First-principles data

Zr3RuZn2 (P-3m1), neutral B interstitial, 36-atom cell, from the pure elements; r2SCAN+SOC (remark: doubtful: it includes the strain energy of another functional's geometry); ΔEf 0.00 eV
ordered In₀.₅Ga₁.₅NAs (P3m1), neutral arsenic-site vacancy (next to 3 Ga and 1 In), 32-atom host supercell; r2SCAN; theoretical energy separation between the highest filled and lowest empty states 0.000 eV
Hf₄SiN₂ (Cmcm), substitutional germanium on the silicon site, substitution level 1/4; rev-vdW-DF2 (remark: doubtful: it includes the strain energy of another functional's geometry); substitutional energy 0.41 eV
CoNi3Cu4 (R3m); r2SCAN+rVV10; magnetization M 0.44 μ_B/atom
KHI₂(100) surface (I4/mcm), slab thickness = 11.8 Å; r2SCAN; ionisation energy 6.40 eV
LiCN(110) surface (Pnma), slab thickness = 10.1 Å; PBEsol; ionisation energy 7.30 eV
ordered Mg₀.₅Hg₀.₅SnP₂ (I4̄), substitutional germanium on the phosphorus site, substitution level 1/16; r2SCAN+rVV10; substitutional energy 1.38 eV
ordered PbS₀.₂₅Te₀.₂₅Se₀.₅ (P2₁/m); PBEsol (remark: doubtful: the gap is so narrow that the bands may be inverted); conduction-band effective mass 0.11 m₀
ScBi₂SbTe₆ (Pm); HSE06+D3; mean atomic volume 33.1 A^3/atom
YRh₂As₂(100) surface (P4/nmm), slab thickness = 6.2 Å; AM05; workfunction 3.92 eV
CoNiCu(100) surface (P4/nmm), slab thickness = 3.7 Å; r2SCAN+SOC (remark: doubtful: it includes the strain energy of another functional's geometry); surface energy per unit area 2.27 J/m2
In₂Ga₂N₃As (P3m1), substitutional germanium on the arsenic site, substitution level 1/4; optB88-vdW; DOS near EF (about ±0.4 eV) 0.095 states/eV per atom
InCrO3 (Pnma), (100) surface, 8.0 Å film; PBEsol (remark: not the ground state); highest spin moment of any atom 2.444 μB
Ti₂Ni (Fd3̄m), substitutional lanthanum on the titanium site (14-fold site), substitution level 1/16; r2SCAN; substitutional energy 1.98 eV
La₂AuCu₂ (P4/mbm); r2SCAN; a-axis length 7.592 Å; c-axis length 3.953 Å
PdPtAs₄(001) surface (P2₁/c), slab thickness = 9.0 Å; optB88-vdW; workfunction 5.18 eV